DFT results

- RbNbTeO6 [Imma, No. 74]: r²SCAN+rVV10 total magnetic moment per atom 0.0 μB per atom
- SrAlGeH [P3m1, No. 156]: r2SCAN meta-GGA electronic contribution to the dielectric constant from r2SCAN 11.38
- IrIn [P63/mmc]: GGA-PBE average volume per atom 21 A^3/atom
- thiospinel manganese thiochromite: r2SCAN meta-GGA density 3.70 g cm⁻³, E_compound − E_competing phases -26 meV/atom, crystal binding energy relative to isolated atoms 4.25 eV per atom
- CsRbO [F-43m], compare: mixture: PBEsol against the same mixture PBEsol energy relative to the mixture of competing phases 48 meV/atom
- ScNi4Pb [F-43m]: r2SCAN meta-GGA total magnetic moment per atom 0.0 μB per atom
- SrPtIn [Pnma, No. 62]: r2SCAN meta-GGA calculated bandgap 0.0 eV
- WMoCl6 [P-31m, No. 162]: r²SCAN+U+rVV10 average volume per atom 25 A^3/atom